DFT results

(2×2)-O/Ru(0001) (0.25 ML, hcp hollow), surface Ru atom (bonded to O and 9 Ru, and to C of the adsorbate; 1.0 Å below the adsorbate-free surface's top heavy atom; one of 2 alike) beside reacted AlMe3 (split into C2H6Al (on O and Ru) and CH3 (on Ru)), coverage = 0.99/nm2 by PBEsol ΔSCF on r2SCAN+rVV10 geometries (remark: its lab check passed, but had no case like this; other products may be lower) -> Fermi-referenced Ru 3d5/2 XPS binding energy calibrated to a single measured peak 280.10 eV, ΔE<sub>B</sub>(Ru 3d5/2) relative to the substrate line 0.10 eV